Within PET-OMAD-S (machine-learned potential), Y2HfTi3Ir4 in C222 (+1.6% uniaxial strain along [100]) is found to have a lowest zone-centre optic mode frequency (negative when imaginary) of 57.92 cm⁻¹.
Within HSE06, ZnBeSeTe in Pmm2 is found to have a calculated smallest valence-to-conduction band gap at the same k-point of 2.335 eV.
Within HISS, Zn4Au2PtRh5 in I4/mmm is found to have a calculated E_gap of 0.00 eV.
Within EV93, anti-K2NiF4-type Bi2Ca4O (remark: doubtful) is found to have an ε_∞ (isotropic average) of 11.36 and a static refractive index n(0) averaged over directions of 3.370.
Within PBEsol, PdLa2Mg2 in I4/mmm (ε_biax = -1.5% in the (001) plane) (remark: without LO-TO splitting) is found to have a highest-frequency Γ mode without LO–TO splitting of 221 cm⁻¹.
AlGa2Ni2 in P-3m1 ((0001) plane strained biaxially by +1%, remaining dimensions unchanged) was studied in r2SCAN (remark: without LO-TO splitting), where its highest-frequency Γ mode without LO–TO splitting equals 345 cm⁻¹.
Within r2SCAN, Ca2AlGaNb2O10 in C2 is found to have an E_f of -3.02 eV/atom.
Within r2SCAN, AgLi5Sb2O8 in P-4 is found to have a bulk modulus of 60 GPa.
orthorhombic LaYO3 in Pnma (-1.2% biaxial strain in the (001) plane) was studied in PET-OMAD-S (machine-learned potential), where its energy difference ΔE with respect to the unstrained lattice equals 2.728 meV atom⁻¹ and its avg. in-plane stress (+ = tension) equals -2.446 GPa.
MnCsAs in P4/nmm was studied in r2SCAN+D3(BJ) (remark: not the ground state; doubtful: it relaxed to a cell whose proportions differ from the given one's by over 8%; without LO-TO splitting), where its highest-frequency Γ mode without LO–TO splitting equals 218 cm⁻¹.
SnSi3 in R3m was studied in HSE06, where its calculated E_gap equals 0.54 eV.
Within HSE06, Ga2MoNaF6 in Fm-3m is found to have an E_f of -2.18 eV/atom.
Within HSE06, Nb2TiSi2 in P4/mbm is found to have a bulk modulus of 200 GPa.
YLiS2 in P-3m1 was studied in PBEsol, where its lowest zone-centre optic mode frequency (negative when imaginary) equals 105.6 cm⁻¹, its ε_∞ (isotropic average) equals 6.250, its static refractive index n(0) averaged over directions equals 2.500 and its birefringence Δn (n_e − n_o) equals -0.260.
In2CdPd9 in P-3m1 was studied in r2SCAN, where its lattice parameter a equals 5.652 angstrom, its lattice parameter c equals 6.920 angstrom, its calculated density equals 11.27 g/cc and its average distance from each atom to its closest neighbor equals 2.812 angstrom.
AlMgPt6 in Fm-3m was studied in PET-OMat-S (machine-learned potential) (remark: without LO-TO splitting), where its highest-frequency Γ mode without LO–TO splitting equals 280 cm⁻¹.
Within r2SCAN, K2ScInO4 in P2/m (on the lattice of K2TlInO4) (remark: without LO-TO splitting) is found to have a highest-frequency Γ mode without LO–TO splitting of 489 cm⁻¹.
Within PBEsol, AlVZnO4 in Imma is found to have a volume per atom of 9.9 Å3/atom.
Within HSE06, ScYN2 in Pmmn is found to have a calculated E_gap of 0.96 eV.
Within r2SCAN, Zn2AsBr in I-42d is found to have a directional harmonic mean hole mass ⟨1/m_h*⟩⁻¹ of 0.729 m0.
ZnSiAs2 (zinc silicon arsenide) in R3m was studied in PET-OMat-S (machine-learned potential), where its lowest zone-centre optic mode frequency (negative when imaginary) equals 59.91 cm⁻¹.
RuIrCaGe2 in I-4m2 was studied in optB88-vdW, where its DOS within ~0.2 eV of E_F equals 0.506 states/eV per atom.
Within r2SCAN-L, Mn3Nb2Sc in P4/mmm (under an applied pressure of 4 GPa) (remark: doubtful: the cells may be in different spin or electronic states, so their differences needn't come from the stated change) is found to have a DOS within ~0.2 eV of E_F of 1.220 states/eV per atom, a spin polarization near the Fermi level of -22.86 % and a maximum atom-resolved spin moment of 2.376 μ_B.
Within PET-OMat-S (machine-learned potential), AlGa2As3 in C2221 is found to have a bulk modulus of 62 GPa.
Within r2SCAN, Mg3Cu2ZnSi2 in P3m1 (on the lattice of Mg3Ir2ZnSi2) is found to have a DOS within ~0.2 eV of E_F of 0.260 states/eV per atom.
Within MACE-MPA-0 (machine-learned potential), YLuO2H2 in P-4m2 is found to have a shear modulus (VRH average) of 76.63 GPa, an aggregate Young's modulus Y (VRH) of 194.0 GPa, a single-crystal elastic constant C11 of 236.4 GPa, a single-crystal elastic constant C12 of 96.45 GPa, a single-crystal elastic constant C13 of 78.28 GPa and a single-crystal elastic constant C33 of 264.7 GPa.
Within MACE-MPA-0 (machine-learned potential), Gd3MgO in Pm-3m (remark: not the ground state) is found to have a lowest zone-centre optic mode frequency (negative when imaginary) of 83.31 cm⁻¹.
BeHgGe2P4 in I-4 was studied in HSE06, where its calculated smallest valence-to-conduction band gap at the same k-point equals 1.861 eV, its directional harmonic mean hole mass ⟨1/m_h*⟩⁻¹ equals 0.223 m0, its shear modulus (VRH average) equals 54.78 GPa, its aggregate Young's modulus Y (VRH) equals 135.2 GPa, its single-crystal elastic constant C11 equals 135.7 GPa and its single-crystal elastic constant C12 equals 57.68 GPa.
MoZrN in P4/nmm (under an applied pressure of 4 GPa) was studied in optB88-vdW, where its DOS within ~0.2 eV of E_F equals 0.424 states/eV per atom.
Within HSE06, Zn3MgSe4 in R3m is found to have a lattice parameter a of 4.071 angstrom, a lattice parameter c of 40.02 angstrom, a calculated density of 4.651 g/cc and an average distance from each atom to its closest neighbor of 2.478 angstrom.
Within PBEsol, Sn2AuCu3 in P-3m1 is found to have a volume per atom of 16.2 Å3/atom.
Ga2Al2B2Sb5P in C2 was studied in r2SCAN, where its mean bond length at the P site for 4-fold coordination equals 2.249 angstrom and its mean bond length at the Sb site for 4-fold coordination equals 2.549 angstrom.